lanthanum titanium nitride (La₂TiN₃) (space group Immm)
functional: r2SCAN
shear elastic modulus: 85 GPa
Young's modulus (Y): 213 GPa

MoRe16OsAs42 (space group Cm), (201) surface
functional: r²SCAN+rVV10
surface energy per unit area: 1.3 J/m2